When K4Pd(PO4)2 (space group P-1) is calculated with r2SCAN+rVV10, the density is 3.13 g/cm³, the formation energy ΔE$_{cp}$ relative to the most competing phases is 12 meV per atom and the cohesive energy per atom is 4.75 eV atom⁻¹.
We ran DFT (r2SCAN) on Zn$_{2}$SnSiP$_{4}$ (space group #82) and found that its density is 4.03 g/cm³ and its formation energy ΔE$_{cp}$ relative to the most competing phases is 9 meV per atom.
When CaMgF$_{4}$ (space group #15) is calculated with r2SCAN+rVV10, the density is 3.23 g/cm³, the formation energy ΔE$_{cp}$ relative to the most competing phases is 38 meV per atom and the cohesive energy per atom is 5.30 eV atom⁻¹.
We ran DFT (r2SCAN) on LaScGe2O7 (space group P21/c) and found that its density is 4.87 g/cm³, its formation energy ΔE$_{cp}$ relative to the most competing phases is 27 meV per atom and its cohesive energy per atom is 6.00 eV atom⁻¹.
We ran DFT (r2SCAN) on La5Hg2 (space group C2/c) and found that its density is 7.96 g/cm³, its formation energy ΔE$_{cp}$ relative to the most competing phases is 29 meV per atom, its cohesive energy per atom is 3.28 eV atom⁻¹ and its electronic DOS g(E$_{F}$) is 0.99 per eV per atom.
We ran r2SCAN+U on cubic SrVO3 (space group Pm-3m) and found that its density is 5.45 g/cm³, its formation energy ΔE$_{cp}$ relative to the most competing phases is 12 meV per atom and its electronic DOS g(E$_{F}$) is 0.27 per eV per atom.
We ran r2SCAN+rVV10 on Sr$_{3}$Ge$_{2}$O$_{7}$ (space group #139) and found that its density is 5.97 g/cm³, its formation energy ΔE$_{cp}$ relative to the most competing phases is 41 meV per atom and its cohesive energy per atom is 5.46 eV atom⁻¹.
When CuMg$_{2}$AlSe$_{4}$ (space group #82) is calculated with r2SCAN+rVV10, the density is 4.00 g/cm³, the formation energy ΔE$_{cp}$ relative to the most competing phases is 26 meV per atom and the cohesive energy per atom is 3.87 eV atom⁻¹.
When Fe$_{5}$Co (space group #164) is calculated with DFT (r2SCAN), the density is 8.11 g/cm³, the formation energy ΔE$_{cp}$ relative to the most competing phases is 12 meV per atom, the cohesive energy per atom is 4.75 eV atom⁻¹ and the electronic DOS g(E$_{F}$) is 0.64 per eV per atom.
When Li$_{2}$HgBi (space group #225) is calculated with r2SCAN+rVV10, the density is 8.75 g/cm³, the formation energy ΔE$_{cp}$ relative to the most competing phases is 7 meV per atom, the cohesive energy per atom is 2.05 eV atom⁻¹ and the electronic DOS g(E$_{F}$) is 0.23 per eV per atom.
When NaMgScMoO6 (space group P21) is calculated with DFT (r2SCAN), the density is 4.39 g/cm³, the formation energy ΔE$_{cp}$ relative to the most competing phases is 52 meV per atom and the cohesive energy per atom is 5.69 eV atom⁻¹.
We ran DFT (r2SCAN) on Sc$_{4}$AsSe$_{3}$ (space group #139) and found that its density is 5.00 g/cm³, its formation energy ΔE$_{cp}$ relative to the most competing phases is 11 meV per atom, its cohesive energy per atom is 5.11 eV atom⁻¹ and its electronic DOS g(E$_{F}$) is 0.45 per eV per atom.
When MgCd$_{2}$S$_{3}$ (space group #36) is calculated with r2SCAN+rVV10, the density is 3.97 g/cm³, the formation energy ΔE$_{cp}$ relative to the most competing phases is 16 meV per atom and the cohesive energy per atom is 3.35 eV atom⁻¹.
We ran r2SCAN+rVV10 on Rb$_{2}$Bi$_{2}$O$_{5}$ (space group #123) and found that its density is 6.87 g/cm³, its formation energy ΔE$_{cp}$ relative to the most competing phases is 57 meV per atom, its cohesive energy per atom is 3.68 eV atom⁻¹ and its electronic DOS g(E$_{F}$) is 0.12 per eV per atom.
When pyrochlore Lu$_{2}$Ru$_{2}$O$_{7}$ is calculated with DFT (r2SCAN), the density is 8.69 g/cm³, the formation energy ΔE$_{cp}$ relative to the most competing phases is -16 meV per atom and the cohesive energy per atom is 6.16 eV atom⁻¹.
We ran r2SCAN+rVV10 on Li2SrSiO4 (space group P3121) and found that its density is 3.60 g/cm³, its formation energy ΔE$_{cp}$ relative to the most competing phases is -19 meV per atom and its cohesive energy per atom is 5.61 eV atom⁻¹.